* HfTiCN (space group Pmm2, orthorhombic): RPA@r²SCAN ΔEf -0.80 eV/atom
* Sn2Rh (space group I4/mcm, tetragonal), +3% biaxial strain in the (110) plane, other dimensions held: DFT-HSE06 near-Fermi-level density of states (DOS, window half-width ≈ 0.2 eV) 0.329 states/eV per atom, E_strained − E_unstrained 29.10 meV atom⁻¹, mean in-plane stress σ∥ (positive = tensile) 7.357 GPa